Simulation summary

| Formula | System | Theory | Remark | Energy required to remove the adatom from the surface to vacuum as a free atom [eV] |
|---|---|---|---|---|
| single Mo adatom on β-Si3N4(10-10) with 4.5 NH2 and 4.5 NH per nm² | unreacted with the surface | HSE06+D3(BJ)//r2SCAN+rVV10 | the same calculation in r2SCAN+rVV10 missed its lab check; may include a change of the surface itself; rests on an intact structure that is metastable against reacting with the surface | 0.90 |
| a single W adatom on W(110) | unreacted with the surface | RPBE | the same calculation in r2SCAN+rVV10 missed its lab check | 6.43 |
| a single W adatom on Si(110), with one H on each top Si atom | including any reaction with the surface | DFT-PBEsol | the same calculation in r2SCAN+rVV10 missed its lab check; it reacts with the surface, and a lower structure may well be missing | 6.28 |
| single Mo_ad on clean Al2O3(0001) (α phase) | unreacted with the surface | HSE06+D3(BJ)//r2SCAN+rVV10 | the same calculation in r2SCAN+rVV10 missed its lab check | 1.34 |
| single Zn adatom on the Ru(0001) surface | unreacted with the surface | r2SCAN+rVV10 | this method missed its lab check; the program warned about an electronic state | 2.07 |
| isolated Ir adatom on O-covered Mo(110) (0.5 ML O in threefold hollows, 2×1 structure) | including any reaction with the surface | DFT-PBEsol | the same calculation in r2SCAN+rVV10 missed its lab check; it reacts with the surface, and a lower structure may well be missing | 6.63 |
| one Pt adatom on unpassivated Ge(100) with buckled Ge–Ge dimers in a p(2×2) arrangement | including any reaction with the surface | DFT-PBEsol | the same calculation in r2SCAN+rVV10 missed its lab check; an atom lies within the surface; it reacts with the surface, and a lower structure may well be missing; the program warned about an electronic state | 5.79 |
| single rhodium adatom on a bare GaAs(110) surface | including any reaction with the surface | DFT-PBEsol | the same calculation in r2SCAN+rVV10 missed its lab check; it reacts with the surface, and a lower structure may well be missing | 5.54 |
| single ruthenium adatom on a bare MgO(100) surface | unreacted with the surface | DFT-PBEsol | the same calculation in r2SCAN+rVV10 missed its lab check | 1.68 |
| single In atom adsorbed on monolayer WSe2 | unreacted with the surface | DFT-PBEsol | the same calculation in r2SCAN+rVV10 missed its lab check | 0.98 |
| single Mo adatom on α-cristobalite SiO2(101) with 2.4 OSiMe3 and 2.4 OH per nm² | unreacted with the surface | HSE06+D3(BJ)//r2SCAN+rVV10 | the same calculation in r2SCAN+rVV10 missed its lab check; an atom lies within the surface | 0.63 |
| single W adatom on TiN(111), with a full layer of O in the places of the next N, and H on one O in three | unreacted with the surface | DFT-PBEsol | the same calculation in r2SCAN+rVV10 missed its lab check; rests on an intact structure that is metastable against reacting with the surface; an idealized termination | 3.66 |